crystal; symmetry; functional; result
SrIr₂GeAs; I4mm; r²SCAN; "N_4d(EF) of Sr in states/(eV·Sr atom) 0.39; N_5d(EF) of Ir in states/(eV·Ir atom) 0.28; N_4s(EF) of Ge in states/(eV·Ge atom) 0.030; N_4p(EF) of Ge in states/(eV·Ge atom) 0.27; N_4s(EF) of As in states/(eV·As atom) 0.033; N_4p(EF) of As in states/(eV·As atom) 0.22"
YAg₂Zn₃; P6/mmm; r²SCAN; "N_4d(EF) of Y in states/(eV·Y atom) 1.20; N_4d(EF) of Ag in states/(eV·Ag atom) 0.048; N_3d(EF) of Zn in states/(eV·Zn atom) 0.008"
Sr₂Ca₃Pd₄; P2₁/c; r²SCAN; "N_4d(EF) of Sr in states/(eV·Sr atom) 0.38; N_3d(EF) of Ca in states/(eV·Ca atom) 0.29; N_4d(EF) of Pd in states/(eV·Pd atom) 0.076"
InTa₅S₈; C2/m; r²SCAN; "N_5s(EF) of In in states/(eV·In atom) 0.028; N_5p(EF) of In in states/(eV·In atom) 0.18; N_5d(EF) of Ta in states/(eV·Ta atom) 0.86; N_3p(EF) of S in states/(eV·S atom) 0.14"
Ti₆NiTe₂; P6̄2m; r²SCAN; "N_3d(EF) of Ti in states/(eV·Ti atom) 0.91; N_3d(EF) of Ni in states/(eV·Ni atom) 0.34; N_5s(EF) of Te in states/(eV·Te atom) 0.005; N_5p(EF) of Te in states/(eV·Te atom) 0.022"
La4GaTeS2; P2/m; r2SCAN+rVV10; "N_5d(EF) of La in states/(eV·La atom) 0.66; N_4f(EF) of La in states/(eV·La atom) 0.13; N_4s(EF) of Ga in states/(eV·Ga atom) 0.003; N_4p(EF) of Ga in states/(eV·Ga atom) 0.66; N_5s(EF) of Te in states/(eV·Te atom) 0.002; N_5p(EF) of Te in states/(eV·Te atom) 0.076"
Pd₆Cu₂Ga; Fmmm; r²SCAN; "N_4d(EF) of Pd in states/(eV·Pd atom) 0.40; N_3d(EF) of Cu in states/(eV·Cu atom) 0.22; N_4s(EF) of Ga in states/(eV·Ga atom) 0.12; N_4p(EF) of Ga in states/(eV·Ga atom) 0.19"
ScPt2Zn3; P6/mmm; r²SCAN; "N_3d(EF) of Sc in states/(eV·Sc atom) 1.24; N_5d(EF) of Pt in states/(eV·Pt atom) 0.18; N_3d(EF) of Zn in states/(eV·Zn atom) 0.014"
BaRh₃As₂; C2/m; r²SCAN; "N_5d(EF) of Ba in states/(eV·Ba atom) 0.45; N_4d(EF) of Rh in states/(eV·Rh atom) 0.63; N_4s(EF) of As in states/(eV·As atom) 0.022; N_4p(EF) of As in states/(eV·As atom) 0.38"
Bi₂MnSbO₈; Cmmm; r2SCAN+U; "N_6s(EF) of Bi in states/(eV·Bi atom) 0.30; N_6p(EF) of Bi in states/(eV·Bi atom) 0.010; N_3d(EF) of Mn in states/(eV·Mn atom) 0.11; N_5s(EF) of Sb in states/(eV·Sb atom) 0.010; N_5p(EF) of Sb in states/(eV·Sb atom) 0.036; N_2p(EF) of O in states/(eV·O atom) 0.18"
Ti3RhGe2; Immm; r²SCAN; "N_3d(EF) of Ti in states/(eV·Ti atom) 1.17; N_4d(EF) of Rh in states/(eV·Rh atom) 0.54; N_4s(EF) of Ge in states/(eV·Ge atom) 0.015; N_4p(EF) of Ge in states/(eV·Ge atom) 0.17"
LaZn₂Ga₂; I4/mmm; r²SCAN; "N_5d(EF) of La in states/(eV·La atom) 0.47; N_4f(EF) of La in states/(eV·La atom) 0.083; N_3d(EF) of Zn in states/(eV·Zn atom) 0.010; N_4s(EF) of Ga in states/(eV·Ga atom) 0.022; N_4p(EF) of Ga in states/(eV·Ga atom) 0.28"
CrV₃Se₆; R3; r²SCAN; "N_3d(EF) of Cr in states/(eV·Cr atom) 0.28; N_3d(EF) of V in states/(eV·V atom) 1.49; N_4p(EF) of Se in states/(eV·Se atom) 0.32"
NiPd₅Zn₆; Cmmm; r²SCAN; "N_3d(EF) of Ni in states/(eV·Ni atom) 0.33; N_4d(EF) of Pd in states/(eV·Pd atom) 0.10; N_3d(EF) of Zn in states/(eV·Zn atom) 0.007"
MgZnAl₃; P2₁/m; r²SCAN; "N_3d(EF) of Zn in states/(eV·Zn atom) 0.015; N_3p(EF) of Al in states/(eV·Al atom) 0.32"
ScCoNiB₂; I4̄m2; r²SCAN; "N_3d(EF) of Sc in states/(eV·Sc atom) 0.52; N_3d(EF) of Co in states/(eV·Co atom) 0.52; N_3d(EF) of Ni in states/(eV·Ni atom) 0.25; N_2p(EF) of B in states/(eV·B atom) 0.18"